Simulation summary

formula, system, method, remark, result
"dried amorphous SiO2, with strained, exposed Si and 1.4 free OH per nm²", "surface Si atom (bonded to 3 O, and to Cl of the adsorbate; 1.5 Å below the adsorbate-free surface's top heavy atom) beside reacted ZrCl4 (split into Cl3Zr (on O) and Cl (on Si)), coverage 0.69 per nm²", HSE06 ΔSCF on r²SCAN+rVV10 geometries, "its lab check passed, but had no case like this; one small patch, and a learned potential made the glass; the surface is metastable, as it has a lower form; other products may be lower", binding energy Eb of the silicon 2p3/2 level with respect to the vacuum level of the surface without adsorbates (calibrated to one measured line) 109.23 eV; Si 2p3/2 chemical shift referenced to the substrate's own Si 2p3/2 line 0.38 eV
amorphous phase of InGaZnO4 (3 K/ps quench), "Ga atom (bonded to 4 O; 3.51 Å from the defect) at an O vacancy (charge +2; the missing O was bonded to 2 In and 1 Zn; nearest metals In at 2.2 Å, Zn at 2.5 Å, Ga at 2.9 Å, In at 3.4 Å and Zn at 3.5 Å)", LAK on r²SCAN geometries, such values missed their lab check; a learned potential made the glass, C_Q(⁷¹Ga) 23.9 MHz